We ran MACE-MPA-0 (machine-learned potential) on RhTa6Sb (P-4m2) ((2+2) SL) and found that its formation energy is -0.18 eV per atom.